Formula; Symmetry; Case; Theory; Remark; Average electron effective mass [m0]
Li2TiSiO5; P4/nmm; -; PBEsol; -; 2.00
scandium aluminum magnesium oxide ScAlMgO4; R3m, No. 160; -; r2SCAN; doubtful; 2.44
sodium bismuth sulfide NaBiS2; I41/amd, No. 141; -; r2SCAN; -; 0.16
Sn2Ge2Se3Te; Pm; sheet, 2 layers; rev-vdW-DF2; -; 0.24
aluminum fluoride AlF3; Pm-3m, No. 221; -; PBEsol; -; 0.54
indium gallium sulfide InGaS2; P63mc, No. 186; sheet, 2L; r2SCAN+D3(BJ); -; 0.22
LiO4I; I41/a; -; r2SCAN+D4; -; 0.51
Cd1 Mg2 O1 S3 Zn1; Pm, No. 6; -; LDA; -; 0.21
tin zinc oxide Sn3ZnO4; Pmm2, No. 25; sheet, number of layers: 1; PBE+D3(BJ); -; 0.78
scandium indium aluminum nitride Sc2InAl3N6; P31m, No. 157; -; LDA; -; 0.35
Mo2 S3 Se1; C2/m, No. 12; -; PBE+D3(BJ); doubtful; 0.57
Ge4 S2 Se1 Te1; Pm, No. 6; sheet, 2L; GLLB-SC; -; 0.22